Calculated properties

- Mg5Pb in P-62m, (10-10) surface, 14.5 Å film: GGA-PBEsol computed VBM–CBM gap 0.00 eV